Calculated properties

* 2H-molybdenum(IV) selenide, neutral H_i defect, cell size N_atoms = 24: HSEsol calculated widest DOS gap near the Fermi level EF 0.782 eV, calculated ε(lowest unoccupied) − ε(highest occupied) 0.000 eV [experiment: undoped MoSe2 (2H, P63/mmc): band gap 1.1 eV (indirect)]
* HfGeSi4N8 [Pm]: HSE06@PBE calculated band gap Eg 4.24 eV